DFT results

Within r2SCAN (VASP), substitutional As on the P site at the (111) intrinsic stacking fault in cubic indium phosphide (InP) (space group F-43m, No. 216) (charge 0) (remark: not checked against measurements) is found to have a segregation energy at the site closest to the fault plane (negative = bound) of 0.000 eV and a segregation energy at the lowest-energy site near the fault (negative = bound) of -0.001 eV.
An O atom (bonded to 3 Ga at 1.84 to 1.92 Å) in low-density a-InGaZnO4 (ρ = 4.75 g/cm³) (defect-free, quenched sample 7) was studied in r2SCAN with semicore states (remark: such values missed their lab check; a learned potential made the glass), where its ¹⁷O quadrupole coupling C_Q (eQV_zz/h) equals 5.67 MHz.
Within ωB97M-V//r2SCAN+rVV10 with a CCSD(T) cluster correction, the reaction O-SiMe2(NMe2)* + H → O-SiMe2(NMeCH2)* + H2 (hydrogen abstraction by a radical; following O-H* + SiMe2(NMe2)2 → O-SiMe2(NMe2)* + HNMe2; the grafted Si is bonded to one O of the surface) on α-cristobalite SiO2(101) with 4.9 single silanols per nm² (1.63 nm² cell) (remark: not checked against measurements) is found to have a barrier height referenced to the adsorbed state of 0.28 eV, a ΔETS with reactants at infinite separation as reference of 0.36 eV, a reverse barrier height with respect to the products in their adsorbed state of 0.74 eV and an overall activation energy, largest rise from any state to a later one, with desorption included of 0.36 eV.
Diethyl sulfide adsorbed on bare copper(111) (0.88 nm² cell) was studied in transition-state theory on optB88-vdW//r2SCAN+rVV10 (remark: not checked against measurements), where its Arrhenius activation energy for molecular desorption (250 °C) equals 0.89 eV, its log10 of the rate coefficient for molecular desorption in s⁻¹ at 150 °C equals 6.0, its log10 of the rate coefficient for molecular desorption in s⁻¹ at 250 °C equals 8.0, its log10 of the rate coefficient for molecular desorption in s⁻¹ at 350 °C equals 9.4 and its log10 of the rate coefficient for molecular desorption in s⁻¹ at 450 °C equals 10.3.
The reaction C2H5S* → C2H5* + S* at a full inhibitor layer of ethanethiol (bound by EtSH → C2H5S* + ½ H2; 6.1 per nm²) on bare tungsten(110) (1.48 nm² cell) was studied in optB88-vdW//r2SCAN+rVV10 (remark: r2SCAN+rVV10 missed its lab check on layers' densities and losses; other bonds change too; the products may lie far above their lowest places), where its ΔE_rxn to the adsorbed products equals -0.22 eV.
one W adatom on freestanding perfect 1H-WSe2 monolayer with the in-plane lattice expanded by 2% biaxially was studied in r2SCAN+rVV10 (remark: not checked against measurements; the top is a crossing of two electronic states; a trap on the path costs more to leave; assumes that the spin changes freely), where its out-of-plane migration barrier through the layer from the landing site equals 0.33 eV.
the aqueous equilibrium [Sn(C3H4N2)(H2O)3]²⁺ ⇌ [Sn(C3H4N2)(OH)(H2O)]⁺ + H2O + H⁺ (ligand, in any protonation state: imidazole) was studied in r2SCAN-D4/SMD//B3LYP-D4 with no outer waters and a literature proton hydration energy (remark: the same calculation in ωB97M-V/SMD missed its lab check; the method's mean absolute error on like measurements is 4.0 log units), where its ionisation constant pKa at 25 °C equals 0.2.
thermal Ru ALD (Ru(dmpd)2 + H2) on Ru(0001) (doses: 10 Pa for 2 s then 100 Pa for 10 s, with 5 s purges, dmpd: 2,4-dimethylpentadienyl) was studied in a mean-field microkinetic model on r2SCAN+rVV10//rev-vdW-DF2 (worse than guessing on published processes) (remark: this model missed its lab check; the model has no sink for the precursor's carbon, so any that stays limits growth; no growth of Ru, with solid C favoured; that may be false, as this functional puts deposition too far uphill), where its net GPC (Ru, 100 °C) equals 0.055 atoms/nm² and its net GPC (Ru, 200 °C) equals 0.099 atoms/nm².